AgAlSiS<sub>4</sub> in I-4; LDA; cell volume per atom: 20.5 Å3/atom
Y2In2AlN5 in R-3m, +1.5% shear strain between [0001] and [11-20]; PET-MAD-S 1.6 (machine-learned potential); strain energy per atom: 0.796 meV per atom; shear stress: 1.375 GPa
Zn2Cu in P4/nmm, -1.2% biaxial strain in the (001) plane; r2SCAN; (001) out-of-plane strain: 1.970 %
rubidium potassium sodium phosphide RbK3Na2P2 in P3m1, #156; r²SCAN+SOC; electron effective mass: 0.18 m0
K<sub>2</sub>S<sub>2</sub>O<sub>5</sub> in P2<sub>1</sub>/m, -2.25% biaxial strain in (001), no Poisson relaxation; optB88-vdW; calculated bandgap energy: 3.56 eV
CsTiO<sub>6</sub>I in P312, (0001) biaxial strain, ε = -2%; HSE06; calculated bandgap energy: 3.92 eV
Ca<sub>2</sub>LaNbO<sub>6</sub> in I4/m; HLE16 (remark: doubtful); electron effective mass: 6.69 m0
K<sub>6</sub>Au<sub>2</sub>Se<sub>3</sub>S in R3; r2SCAN; cell volume per atom: 34.0 Å3/atom
Hf<sub>2</sub>Si<sub>3</sub>Ge<sub>5</sub> in R3m; PET-OMat-S (machine-learned potential); cell volume per atom: 24.4 Å3/atom
GaAsO<sub>4</sub> in C222<sub>1</sub>; sX-LDA; calculated bandgap energy: 5.33 eV
TiW<sub>2</sub>NbSi<sub>4</sub> in Pmm2; PBEsol; electronic density of states near the Fermi level (within about 0.2 eV): 0.481 states/eV per atom
C6Br4O6Ru2 in C2/m; PET-OMat-S+D3(BJ) (machine-learned potential) (remark: without LO-TO splitting); top zone-centre optical mode: 2127 cm⁻¹